BiInSb2Se6 in R3m
functional: r2SCAN+D3(BJ)
hole mass (harmonic mean over directions): 0.559 m_e

GaInCuAuTeSe$_{3}$ in P1, triclinic
functional: DFT (r2SCAN)
remark: doubtful: the gap is so narrow that the bands may be inverted
hole mass (harmonic mean over directions): 0.106 m_e

RbLi2Sb in R-3m
functional: DFT (r2SCAN)
hole mass (harmonic mean over directions): 0.346 m_e

BeMg$_{3}$H$_{4}$F$_{4}$ in C2, monoclinic
functional: r2SCAN+D3(BJ)-ATM
remark: doubtful
hole mass (harmonic mean over directions): 3.057 m_e